Calculated properties

MoWGe$_2$Si$_2$ (P4mm), (110)-oriented surface, 7.0 Å thick layer; DFT (PBE); mean nearest-neighbour (NN) spacing: 2.562 Å; vertical distance between the film's topmost and bottommost nuclei: 5.093 Å; shortest interatomic distance d$_{min}$: 2.502 Å